{"formula": "Ge2 S6 Sn1", "sg": "#15", "xc": "MACE-MPA-0+D3(BJ) (machine-learned potential)", "remark": "without LO-TO splitting", "maximum zone-center phonon frequency (no LO-TO splitting) [cm⁻¹]": 381}